Computed values

Formula, Symmetry, Case, Method, Remark, Result
NiAgAl3, R3m, -, r2SCAN, -, density of electronic states g(E) within roughly 0.2 eV on either side of the Fermi level 0.437 states/eV per atom
Mg3Cd3S2Se4, P3m1, "Cl substitutional on S (Cl(S)) (next to 4 Mg), 1 out of 8", r2SCAN, -, cell parameter a 4.252 Å; c lattice constant 20.47 Å; average of the 4 shortest interatomic distances from the doping site 2.699 Å; volume change per atom 1.283 %
Pd2Au3Sn2(110) surface, C2/m, film thickness 9.8 Å, PBEsol, -, calculated energy gap 0.00 eV
Rh9Co2Zn, P4/mmm, "neutral O interstitial (O(i)), supercell size: 48 atoms", optPBE-vdW, -, density of electronic states g(E) within roughly 0.4 eV on either side of the Fermi level 1.281 states/eV per atom; spin polarization ratio near the Fermi energy -6.16 %; maximum atom-resolved spin moment 1.817 μ_B
La7Bi3N2, I4/mmm, "neutral missing La atom (v(La)) (site 3 of 3), supercell size: 24 atoms", r2SCAN, -, density of electronic states g(E) within roughly 0.4 eV on either side of the Fermi level 0.684 states/eV per atom
ReO2F3, P21/c, "Cl substitutional on O (Cl(O)) (site 2 of 2), 1 out of 16", PBEsol0, doubtful: the result may have an error that comes from the set-up or the analysis, maximum atom-resolved spin moment 0.432 μ_B
SrCo2GeP, I4mm, "(100) surface, 7.5 Å film", r2SCAN, -, vacuum work function 3.96 eV
VSnO2(11-20) surface, R-3m, film thickness 4.6 Å, r2SCAN, -, density of electronic states g(E) within roughly 0.2 eV on either side of the Fermi level 0.399 states/eV per atom; spin polarization ratio near the Fermi energy 71.69 %; maximum atom-resolved spin moment 1.671 μ_B